DFT results

Within PW6B95-D3(BJ)//ωB97X-D3(BJ), the exit-channel complex of the gas-phase MoO2Cl2 + Si2H6 → MoH(O)2Cl + SiH3SiH2Cl ligand exchange (multiplicity: singlet) (remark: not checked against measurements) is found to have a relative enthalpy at 298 K (vs. separated reactants) of 22.7 kJ/mol. An O atom (bonded to 3 Ga at 1.83 to 1.90 Å) in a-GaZnO (Ga:Zn = 2:1) (pristine, quenched model 1) was studied in r²SCAN with semicore states (remark: such values missed their lab check; a learned potential made the glass), where its ¹⁷O quadrupole coupling constant (C_Q) equals 6.13 MHz. Within r²SCAN with semicore states, an In atom (bonded to 6 O at 2.09 to 2.52 Å) in a-InZnO (In:Zn = 1:2) (pristine, quenched model 1) (remark: such values missed their lab check, which had only other elements; a learned potential made the glass) is found to have a ¹¹⁵In NMR quadrupolar coupling parameter C_Q of 331 MHz. Within ωB97M-V//ωB97X-D3(BJ), the gas-phase dissociative ionization e⁻ + AlMeI2 → AlI2⁺ + CH3 + 2 e⁻ (remark: not checked against measurements) is found to have a thermochemical threshold at 0 K of 10.64 eV. Within scalar-relativistic MP2, the Li + Pd system (two neutral atoms in free space) (lowest state found, E(AB) − E(A) − E(B)) (remark: not checked against measurements) is found to have an interaction energy at a separation of 1.4 Å of 2.741 eV, an interaction energy at a separation of 1.5 Å of 1.329 eV, an interaction energy at a separation of 1.6 Å of 0.357 eV and an interaction energy at a separation of 1.8 Å of -0.774 eV. Within r²SCAN+rVV10, a single Ru adatom on clean RuO2(110) (before reaction with the surface) (remark: this method missed its lab check; the slab's magnetism may be an artefact) is found to have a binding energy relative to the free atom (positive = bound) of 3.59 eV. Within B2GP-PLYP-D3(BJ)//ωB97X-D3(BJ), the gas-phase dissociative electron attachment e⁻ + InCl(NEtMe) → In(NEtMe)⁻ + Cl (remark: not checked against measurements) is found to have a thermochemical threshold at 0 K of 2.29 eV. interstitial S in the subsurface of Al-terminated RuAl(100) (1.4 S/nm², most stable site at depth ≤ 2.15 Å) was studied in rev-vdW-DF2 (remark: a host atom moved far off its site; metastable, as a structure with a displaced host atom lies over 1 eV lower), where its frozen-host frequency of the lowest-lying of the three vibrational modes of the sulfur atom equals 182 cm-1, its middle of the three vibrational frequencies of S (host atoms fixed) equals 261 cm-1 and its wavenumber ν̃ of the highest of three localised sulfur vibrations in a static lattice equals 467 cm-1.